monoclinic Li4SiO4 in No. 5 by r2SCAN → E_f -2.50 eV atom⁻¹ [observed: Li4SiO4 (P21/m): formation enthalpy -552.5 kcal/mol (298 K)]
tetragonal PtIrNiFe2 in No. 99 by r2SCAN → E_f -0.15 eV atom⁻¹